First-principles data

the first transition state in the aqueous cleavage of the Si-O bond of Si(CH3)(OH)2-OSiH3 (a cluster model of a low-k organosilicate) by OH⁻ with N(CH3)4⁺, 3 further explicit waters, etchant at 1 mol/L, its parts already together, associative path; at this point: Si-O forms by B3LYP-D4/C-PCM → internuclear distance of the scissile Si–O bond to the leaving group 1.699 Å, imaginary frequency magnitude 168 cm⁻¹, d(Si–O) of the forming bond 2.329 Å, ∠(incoming group···central atom–leaving group) 174 degrees
dissociation of adsorbed CHCCHC into CHCCC* and H* on Al-terminated θ-CuAl2(001) by harmonic transition-state theory on optB88-vdW//rev-vdW-DF2 (remark: the same calculation in rev-vdW-DF2 missed its lab check on barriers) → log₁₀(k_−1/s⁻¹), reverse step, per site with θ = 1 for each reacting adsorbate, T = 300 °C 4.3
Zr(NMe2)4 adsorbed on Si(100)-(2×1), with one OH and one H on each dimer, and every OH on the same side of the row, not dissociated, surface concentration 0.85E14 cm-2 by r²SCAN+rVV10 (remark: at best metastable, as a reacted form is lower in r2SCAN+rVV10) → shortest Zr-O bond length between adsorbate and surface 2.43 Å, shortest O-H···N hydrogen bond length, from surface H to acceptor N 1.61 Å, largest Zr-N bond length change upon adsorption 0.089 Å, largest C-N bond length change upon adsorption 0.020 Å
wurtzite AlN with P on 2.08% of the anion sites, stress-free, Al48PN47 cell by r²SCAN+rVV10 → V/N_cation 21.06 Å^3, c/a ratio 1.603, mean wurtzite u value 0.3816
pyridine adsorbed on bare hexagonal La2O3(0001), coverage 0.83 per nm², intact by RPBE-D3//r²SCAN+rVV10 → binding energy to the surface (negative if bound) -0.59 eV
alpha-quartz SiO2 (space group #154), F–Mg complex (F_O–Mg_Si), 0 charge state, S = 1/2, symmetry close to C1 by DD-PBE0 on HSE06 geometries (remark: HSE06, which gave the structure, may spread the hole too far) → net unpaired spin on all fluorine atoms combined 0.00 electrons, net unpaired spin on all magnesium atoms combined 0.00 electrons, net unpaired spin on all oxygen atoms combined 1.01 electrons, net unpaired spin on all silicon atoms combined -0.01 electrons
bare (110)-oriented tantalum surface, ordered monolayer of the thiol C8H18S (R-SH → RS* + ½ H2, R = octyl), 2-molecule cell, 3.72 molecules/nm² by rev-vdW-DF2 → n(gauche) for the tail bonds 0 per cell, average number of bonds formed with the substrate 4 per molecule, average adsorbate–substrate bond length d(S–Ta) 2.59 Å
L21 Ru2NbAl by PBEsol + Boltzmann transport with electron-phonon scattering (remark: the same calculation in r2SCAN missed its lab check on Hall coefficients for a constant mean free path; it has a gap, or nearly one, in some functional, so may be no metal) → ordinary RH at 295 K (low-field limit, negative if electron-like) -14.1 ×10⁻¹⁰ m³/C, lattice-scattering-limited Hall mobility at 295 K 52 cm²/(V s)